Calculations on the etch step F2(g) → F (on a further Si and a further Si) + F (on a further Si), with the surface's Si-Si parted (the first reaction of F2 near the Si-Si back bond of (*Si)SiF3; once the site has reacted with 2 F2; Ge in place of one of the site's Si neighbours) on Si(100)-(2×1), with one F on each dimer atom (1.18 nm² cell) with rev-vdW-DF2//r²SCAN+rVV10 (remark: r2SCAN+rVV10 missed its lab check on barriers; another bond may react more easily; the saddle may be that of another motion) yield an activation barrier (from the adsorbed state) of 0.06 eV, a transition-state energy (relative to the separated reactants) of -0.04 eV and an overall barrier (largest rise from any state to a later one) of 0.06 eV.
Calculations on the reaction O-H* + butanal → O-(butanal·H)* on β-Si₃N₄(0001) with 6.0 OH/nm² and 6.0 NH/nm² (1.50 nm² cell) with rev-vdW-DF2//r²SCAN+rVV10 (remark: r2SCAN+rVV10 missed its lab check on barriers; an unconfirmed saddle; the slab has a lower form) yield an activation barrier (from the adsorbed state) of 0.71 eV and a transition-state energy (relative to the separated reactants) of 0.02 eV.
Calculations on the reaction O-H* + WOCl4 → O-WOCl3* + HCl on amorphous Al₂O₃ with 7.2 OH/nm² (1.11 nm² cell) with ωB97M-V//r²SCAN+rVV10 (remark: r2SCAN+rVV10 missed its lab check on barriers; a higher saddle may lie on the way; includes a surface proton's move; one patch of a glass that a learned potential made; other bonds change too; the slab has a lower form) yield an activation barrier (from the adsorbed state) of 0.53 eV.
With r²SCAN+rVV10, we obtain for the reaction O-H* + Hf(NEtMe)4 → O-Hf(NEtMe)3* + HNEtMe (Hf(NEtMe)4 = tetrakis(ethylmethylamido)hafnium) at a full inhibitor layer of trimethoxy(propyl)silane (bound by Si(nPr)(OMe)3 + H* → SiC5H13O2* + CH4O; 2.8 per nm²), less one molecule per cell, on amorphous SiO₂ with 4.1 OH/nm² (1.45 nm² cell) (remark: not checked against measurements; crowded by its periodic images; from a constrained structure, not a true saddle; one patch of a glass that a learned potential made; the slab has a lower form) an activation barrier (from the adsorbed state) of 0.19 eV.
With rev-vdW-DF2//r²SCAN+rVV10, we obtain for the reaction SiH4(g) → SiH3* + H* (dissociative adsorption; SiH3 goes to the Ge atom and H to the Si atom) at two bonded surface atoms (bare Si and bare Ge) on otherwise H-covered Si(110) (1.25 nm² cell) (remark: r2SCAN+rVV10 missed its lab check on barriers) an activation barrier (from the adsorbed state) of 0.51 eV, a transition-state energy (relative to the separated reactants) of 0.19 eV, a reverse barrier of 1.95 eV and an overall barrier (largest rise from any state to a later one) of 0.51 eV.
With r²SCAN+rVV10, we obtain for the reaction SiHCl3(g) → SiCl3* + H* (dissociative adsorption) at two neighbouring top atoms (bare C and bare C) on otherwise H-covered 4H-SiC(0001̄) (0.98 nm² cell) (remark: this method missed its lab check on barriers; a barrierless path may exist; a spin crossing wasn't calculated) an activation barrier (from the adsorbed state) of 0.09 eV, a transition-state energy (relative to the separated reactants) of -0.31 eV, a reverse barrier of 4.02 eV and an overall barrier (largest rise from any state to a later one) of 0.09 eV.
Calculations on the reaction HCOOH → O2CH* + H* (by O-H scission) on amorphous HfO₂ with 6.7 OH/nm² (1.19 nm² cell) with HSE06-D3(BJ)//r²SCAN+rVV10 (remark: r2SCAN+rVV10 missed its lab check on barriers; one patch of a glass that a learned potential made; the saddle may be that of another motion) yield an activation barrier (from the adsorbed state) of 0.32 eV and a transition-state energy (relative to the separated reactants) of -0.87 eV.
With RPBE//r²SCAN+rVV10, we obtain for the etch step *CuBr + *Br → CuBr2(g) (the Cu is an adatom, and takes Br from the terrace) on Cu(111) with 1.1×10¹⁴ Br/cm² on its terrace (0.88 nm² cell) (remark: not checked against measurements; a higher saddle may lie on the way) an activation barrier of 0.08 eV and a reverse barrier (from the adsorbed products) of 0.22 eV.
With optB88-vdW//r²SCAN+rVV10, we obtain for the reaction C6H15O3Si* + H2O → Si(nPr)(OMe)3 + OH* at a full inhibitor layer of trimethoxy(propyl)silane (bound by Si(nPr)(OMe)3 → SiC6H15O3* + ½ H2; 1.9 per nm²) on Ru(0001) (clean surface) (1.57 nm² cell) (remark: r2SCAN+rVV10 missed its lab check on layers' densities and losses) an activation barrier (from the adsorbed state) of 0.97 eV, a transition-state energy (relative to the separated reactants) of 0.68 eV, a reaction energy (from the separated reactants to the adsorbed products) of -0.65 eV, a reaction energy (from the separated reactants to the separated products) of 0.59 eV and a desorption energy of the gaseous product of 1.23 eV.
Calculations on the etch step (*Ge)2GeCl2 → the surface without it + GeCl2(g) (GeCl2 leaving; once the site has reacted with 1 HCl) on Cl-terminated Ge(111) with one Cl per top-layer Ge atom (1.25 nm² cell) with r²SCAN+rVV10 (remark: this method missed its lab check on barriers; includes the strain of a crowded layer) yield an activation barrier of 1.00 eV, a reverse barrier (from the adsorbed products) of 0.22 eV and an overall barrier (largest rise from any state to a later one, desorption included) of 1.30 eV.
With ωB97M-V//r²SCAN+rVV10, we obtain for the reaction Ru(chd)(CO)3 → Ru(chd)(CO)2* + CO (Ru(chd)(CO)3 = tricarbonyl(1,3-cyclohexadiene)ruthenium) on hydroxylated (1̄11) surface of monoclinic ZrO₂, with 4.5 bridging OH groups per nm² (1.33 nm² cell) (remark: r2SCAN+rVV10 missed its lab check on barriers) an activation barrier (from the adsorbed state) of 1.48 eV and a transition-state energy (relative to the separated reactants) of 0.57 eV.
With r²SCAN+rVV10, we obtain for the reaction MoCl4* → MoCl3* + Cl* (further dissociation; following MoCl5 → MoCl4* + Cl*; the grafted Mo is bonded to four W of the surface) on clean tungsten (110) surface (1.13 nm² cell) (remark: not checked against measurements) an activation barrier of 0.09 eV.
Calculations on the reaction SiMe3(NEt2) → C7H18NSi* + H* (by C-H scission; SiMe3(NEt2) = (diethylamino)trimethylsilane) on Mo(110) (clean surface) (1.12 nm² cell) with r²SCAN+rVV10 (remark: this method missed its lab check on barriers) yield an activation barrier (from the adsorbed state) of 0.43 eV and a transition-state energy (relative to the separated reactants) of -0.74 eV.
Calculations on the reaction SiH4(g) + H* → SiH3* + H2(g) (exchange with a surface group; the molecule's H atom bonds to the surface group's H atom, and the rest of the molecule stays on the surface) at a surface N adatom on AlN(0001)-2×2, N adatom structure, H-covered (1.00 nm² cell) with HSE06-D3(BJ)//r²SCAN+rVV10 (remark: not checked against measurements) yield an activation barrier (from the adsorbed state) of 2.66 eV, a transition-state energy (relative to the separated reactants) of 2.31 eV and an overall barrier (largest rise from any state to a later one, desorption included) of 2.69 eV.
With r²SCAN+rVV10, we obtain for the reaction O-H* + hexyne → O-(hexyne·H)* (hexyne = 3-hexyne) on O-covered TiN(111) (1 ML O in the sites the next N layer would occupy), 1/3 of the O carrying H (0.93 nm² cell) (remark: this method missed its lab check on barriers; a higher saddle may lie on the way; its electronic state is in doubt) an activation barrier (from the adsorbed state) of 0.94 eV and a transition-state energy (relative to the separated reactants) of 0.07 eV.